crystal & symmetry & case & functional & remark & result \\
\hline
Nb5Ni & Cmmm & +2% (001) biaxial strain, out-of-plane dimension fixed & r2SCAN & - & lowest optical-branch frequency at the BZ center (negative for an imaginary mode) 85.32 cm⁻¹ \\
TiNb2Ni2Ru & I4/mmm & - & BEEF-vdW & - & atomic volume 14.6 Å3/atom \\
Hg3MgS2Te2 & R3m & (0001) in-plane biaxial strain of +2% & MACE-MPA-0 (machine-learned potential) & - & lowest optical-branch frequency at the BZ center (negative for an imaginary mode) 20.51 cm⁻¹ \\
Al2As4BGa & R3m & - & PET-OMat-S (machine-learned potential) & - & atomic volume 21.2 Å3/atom \\
Li2S4SnZn & I-42m & - & LDA & - & bulk modulus K 50 GPa \\
YAlC & Cmcm & - & HSE06 & - & Debye characteristic temperature from elastic data 549.3 K \\
ordered In0.4Al0.6P & Imm2 & - & PET-MAD-S 1.6 (machine-learned potential) & without LO-TO splitting & highest Γ-point phonon frequency 438 cm⁻¹ \\
WZrSiGe & Pmm2 & - & r2SCAN+rVV10 & doubtful: it includes the strain energy of another functional's geometry & enthalpy of formation -0.14 eV per atom \\
PRhRu & F-43m & - & LDA & - & enthalpy of formation -0.56 eV per atom \\
CdTiTeO6 & P312 & - & LDA & - & enthalpy of formation -2.06 eV per atom \\
La2SeSn & R-3m & - & HSE06 & - & density of states N(E) averaged over approximately EF ± 0.2 eV 0.315 states/eV per atom; Fermi velocity averaged over the Fermi surface 4.415 10⁵ m/s \\
GeMgV & P4/nmm & P = 4 GPa & PBEsol & - & lowest optical-branch frequency at the BZ center (negative for an imaginary mode) 132.0 cm⁻¹ \\
AlN6Sc4Y & Amm2 & - & TM & doubtful: the gap is so narrow that the bands may be inverted & harmonic average of the effective mass of holes over crystal directions 0.448 m_e \\
Ru5Ag3 & Amm2 & on the lattice of Ru5Rh3 & HSE06 & - & calculated band gap 0.00 eV \\
L12 Rh3Ti & - & +1.5% strain applied along the [001] axis & PBEsol & - & density of states N(E) averaged over approximately EF ± 0.2 eV 0.921 states/eV per atom; Fermi velocity averaged over the Fermi surface 4.069 10⁵ m/s; E(ε) − E(0) 2.495 meV/atom; stress along the uniaxial loading direction (positive for tension) 3.877 GPa \\
HfB & Cmcm & - & r2SCAN & without LO-TO splitting & highest Γ-point phonon frequency 614 cm⁻¹ \\
Hg2Mg3S3Te2 & R3m & - & r2SCAN & - & lowest optical-branch frequency at the BZ center (negative for an imaginary mode) 18.74 cm⁻¹ \\
Cu4LiRh & F-43m & - & HSE06 & - & density of states N(E) averaged over approximately EF ± 0.2 eV 0.266 states/eV per atom; isotropic shear modulus μ (Hill approximation) 51.98 GPa; modulus of elasticity (Hill average) 135.4 GPa; stiffness matrix element C11 167.1 GPa; stiffness matrix element C12 87.60 GPa; stiffness matrix element C44 62.19 GPa \\
MnCoNiAl & F-43m & - & WC & - & atomic volume 11.6 Å3/atom \\
CdCu4Nb & F-43m & - & PBEsol & - & bulk modulus K 161 GPa \\
HfZrTa2Ge2 & I4mm & +0.5% uniaxial strain along [110] & MACE-MPA-0 (machine-learned potential) & - & atomic volume 18.7 Å3/atom \\
HgSTe4Zn4 & I-4 & - & HSE06 & - & lowest optical-branch frequency at the BZ center (negative for an imaginary mode) 46.35 cm⁻¹ \\
AsCd4CsP2 & P4/mmm & - & PBEsol & - & enthalpy of formation -0.20 eV per atom \\
ordered Si0.5Sn0.5 & Pnnm & - & r2SCAN & - & shear sound speed (polycrystalline) 3.057 km/s; Debye characteristic temperature from elastic data 336.0 K \\
Al4NP3 & Amm2 & +1.5% (001) biaxial strain, out-of-plane dimension fixed & r2SCAN & doubtful: the gap is so narrow that the bands may be crossed or inverted & calculated band gap 0.11 eV \\
BCaPd3 & P4mm & shear strain of +3% between the [001] and [110] directions & PET-OMat-S (machine-learned potential) & - & E(ε) − E(0) 0.159 meV/atom; τ 0.097 GPa \\
GeRhTi & P6_3/mmc & - & OFR2 & - & enthalpy of formation -0.74 eV per atom \\
LaTaN2S & P4mm & - & PBEsol & - & lowest optical-branch frequency at the BZ center (negative for an imaginary mode) 119.6 cm⁻¹ \\
BGaTa2 & R3m & keeping the Ta2GaC lattice & WC & - & density of states N(E) averaged over approximately EF ± 0.2 eV 0.296 states/eV per atom; Fermi velocity averaged over the Fermi surface 5.184 10⁵ m/s \\
GeO6SiSn & P312 & -4.5% (0001) biaxial strain, out-of-plane dimension fixed & DD-r2SCANH & - & calculated Eg (direct) 7.599 eV \\
O6Pd2Ti & P-31m & - & r2SCAN & - & atomic volume 10.3 Å3/atom \\
BaYSe2F & P4/mmm & -3% biaxial strain in the (001) plane & PBEsol & - & lowest optical-branch frequency at the BZ center (negative for an imaginary mode) 33.24 cm⁻¹; mean electronic dielectric constant ε∞ 6.001; static refractive index n(0) averaged over directions 2.450; optical birefringence (extraordinary minus ordinary) -0.413 \\